Computed values

With DFT-r2SCAN, we obtain for tetragonal lead hafnium oxide (I4/m) a ΔEf of -2.69 eV per atom.
With DFT-r2SCAN, we obtain for tetragonal Sr₃Cu₂Fe₂O₅Se₂ (I4/mmm) a ΔEf of -1.93 eV per atom.
Calculations on orthorhombic ZrMnGe₂ (Pbam) (no spin) with DFT-r2SCAN yield a ΔEf of -0.39 eV per atom.
With DFT-HSE06, we obtain for Mg7V9O16 (P-1) a ΔEf of -2.62 eV per atom.
With r2SCAN+rVV10, we obtain for orthorhombic CaSnN₂ (Pna2₁) a ΔEf of -0.64 eV per atom.
Calculations on monoclinic KC₄ON₃H₂ (P2₁/c) with r2SCAN+rVV10 yield a ΔEf of -0.34 eV per atom.
Calculations on trigonal Al₇₂AsO₇₂N₂₃ (P3m1) with DFT-r2SCAN yield a ΔEf of -2.74 eV per atom.
With DFT-r2SCAN, we obtain for YMg3Ru (Pnma) a ΔEf of -0.12 eV per atom.